{"compound": "Mg in place of Zn paired with Mg in place of Zn at the 180° domain wall on (21-30) in wurtzite ZnO", "system": "an IDB* with a kink every 2½ cells, whose step moves those kinks, charge 0, defect at (0.333, 0.667, 0) and (-0.667, -0.333, 0) of the non-polar parent's cell, one defect per 89 Å² of wall", "method": "r2SCAN on r2SCAN+rVV10 geometries", "remark": "not checked against measurements", "overall energy barrier for the domain wall to pass the defect, easier direction [eV]": 0.516, "overall DW propagation barrier across the defect site (harder direction) [eV]": 0.516, "pristine-wall migration barrier for the same area of wall [eV]": 0.486}
{"compound": "proton bound to O at the head-to-tail 90° domain wall on (011) in polar orthorhombic (Pca21) Hf0.5Zr0.5O2", "system": "a twin that exchanges b and c, by the operation (a,c,b), cations ordered in planes that alternate along a, charge +1, defect at (0.25, 0.75, 0.75) of the non-polar parent's cell, 3-fold O site, one defect per 75 Å² of wall, wall moving with oxygen staying in its cation tetrahedron", "method": "HSE06 on r2SCAN+rVV10 geometries", "remark": "not checked against measurements; the periodic cell distorts the wall's potential step; the wall slides freely from some places; uncorrected for its images' field, which can attract the wall", "overall energy barrier for the domain wall to pass the defect, easier direction [eV]": 0.399, "overall DW propagation barrier across the defect site (harder direction) [eV]": 0.601}